Calculated properties

The complex formed by Si-site Sc and a Si monovacancy in 4H-SiC [P63mc] (one Si(h) and one Si(k) site, total magnetic moment 2 μB in charge state -1 and 3 μB in charge state -2, metastable configuration for charge -1) was studied in HISS (remark: the same atoms are lower as another defect; may be a broken-symmetry spin state; the spin is unsure; the pair isn't bound at some charges; such values missed their lab check), where its reorganisation energy λ for q = -1, starting at the q = -2 equilibrium geometry equals 0.25 eV, its HR factor, q = -1, starting at the q = -2 geometry equals 3.5, its accepting-mode phonon energy ħΩ for charge state -1, along the -1/-2 configuration coordinate equals 60 meV, its reorganisation energy λ for q = -2, starting at the q = -1 equilibrium geometry equals 0.25 eV, its HR factor, q = -2, starting at the q = -1 geometry equals 3.4 and its accepting-mode phonon energy ħΩ for charge state -2, along the -1/-2 configuration coordinate equals 59 meV.